yttrium zirconium nitride YZr$_{4}$N$_{4}$ (space group I4/m), (001) facet, 6.8 Å film by PBEsol -> work function φ 2.38 eV
TaGeTe4, Si substituting for Ge in a sheet, 1 in 6 by r2SCAN (remark: doubtful: the cells may differ in a second way, such as a distortion that only some of them made, so their differences needn't come from the stated change) -> work function φ 4.48 eV
Pd-Ag compound Pd$_{3}$Ag$_{4}$ (space group Immm), (100) facet, 7.0 Å film by LDA -> work function φ 4.95 eV
nickel phosphide Ni$_{8}$P (space group I4/mmm), (101) facet, 9.4 Å film by WC -> work function φ 4.63 eV
BaAg2BSe4 (space group I-42m), (100) surface, 10.2 Å film by LDA -> work function φ 5.26 eV
(11$\bar{2}$0) CHf$_{2}$Pb MAX phase surface, 6.7 Å film by r2SCAN -> work function φ 3.56 eV
tantalum molybdenum selenide TaMoSe$_{4}$, antimony-for-selenium substitution (next to 3 Ta) in a sheet, 1 in 24 by LDA -> work function φ 5.51 eV
(110) D03 Ta$_{3}$W surface (space group Fm$\bar{3}$m), 4.6 Å film by r2SCAN -> work function φ 4.62 eV
Zr-Au-Ga compound ZrAuGa (space group Pnma), (001) facet, 11.8 Å film by N12 -> work function φ 3.67 eV
iridium rhodium germanide IrRhGe$_{4}$ (space group I4$_{1}$/amd), (110) facet, 6.2 Å film by HSE06 -> work function φ 4.59 eV
hexagonal Zr4GeC2S (space group No. 187), (11-20)-oriented surface, 6.7 Å film by r2SCAN+D3(BJ) -> work function φ 3.09 eV
molybdenum cobalt boride Mo$_{2}$CoB$_{2}$ (space group Immm), (100) facet, 6.3 Å film by LDA -> work function φ 4.51 eV
hafnium niobium carbide Hf$_{2}$NbC$_{3}$ (space group P$\bar{3}$m1), (10$\bar{1}$0) facet, 11.1 Å film by r2SCAN+SOC -> work function φ 3.81 eV
magnesium tantalum nitride MgTaN$_{2}$ (space group I4$_{1}$/amd), (101) facet, 11.5 Å film by HSEsol+SOC -> work function φ 2.94 eV
Co-Pd-Ni compound CoPd$_{2}$Ni$_{5}$ (space group Immm), (001) facet, 7.5 Å film by r2SCAN+rVV10 -> work function φ 4.57 eV
La3Rh2PtSn3 (space group P-62m), (10-10) surface, 19.4 Å film by r2SCAN+SOC -> work function φ 2.69 eV
In-Sn compound InSn (space group P$\bar{6}$m2), (11$\bar{2}$0) facet, 19.4 Å film by optPBE-vdW (remark: doubtful: the cells may differ in a second way, such as a distortion that only some of them made, so their differences needn't come from the stated change) -> work function φ 4.11 eV
vanadium platinum boride VPtB (space group Cmcm), (001) facet, 4.4 Å film by PBEsol -> work function φ 5.00 eV
Au8Zn2Sn (space group C2/m), (100) surface, 21.2 Å film by r2SCAN+SOC -> work function φ 4.89 eV
Ni-Fe compound Ni$_{3}$Fe (space group R$\bar{3}$m), (11$\bar{2}$0) facet, 4.9 Å film by HSE06 (remark: doubtful: the run may have ended in a false, metastable or unconverged electronic or spin state) -> work function φ 3.98 eV
ScZrRuGa (space group P4mm), (110) surface, 9.2 Å film by rev-vdW-DF2 -> work function φ 4.31 eV
Hf2InC (space group R3m), (11-20) surface, 8.2 Å film by PBEsol -> work function φ 3.37 eV
TaNb2C2 (space group R-3m), (11-20) surface, 9.4 Å film by r2SCAN -> work function φ 3.40 eV
Nb-Sn compound NbSn$_{2}$ (space group I4/mcm), (101) facet, 8.6 Å film by PBEsol -> work function φ 4.32 eV